{"compound": "α-cristobalite SiO2(101) with 4.9 single silanols per nm²", "system": "reaction O-AlMeCl* + H2 → O-AlHCl* + CH4 (co-reactant's ligand exchange; following O-H* + AlMe2Cl → O-AlMeCl* + CH4; the grafted Al is bonded to one O and one OH of the surface), 1.63 nm² cell", "method": "transition-state theory on rev-vdW-DF2//r²SCAN+rVV10", "remark": "r2SCAN+rVV10 missed its lab check on barriers", "log10 of the reaction rate per free site (s⁻¹) from the gas phase at 1 Torr and 100 °C": -21.8, "log10 of the reaction rate per free site (s⁻¹) from the gas phase at 1 Torr and 200 °C": -16.5, "log10 of the reaction rate per free site (s⁻¹) from the gas phase at 1 Torr and 300 °C": -13.0, "log10 of the reaction rate per free site (s⁻¹) from the gas phase at 1 Torr and 400 °C": -10.6}